Calculations on the reaction ZnEt* → Zn* + Et* (further dissociation; following ZnEt2 → ZnEt* + Et*; the grafted Zn is bonded to three Co of the surface) on unpassivated Co(0001) surface (0.84 nm² surface cell) with r2SCAN+rVV10 yield a TS bond length of the Zn–C bond that is cleaved of 2.49 Å and a lower bound on the size of the imaginary frequency along the reaction coordinate at the TS of 97 1/cm.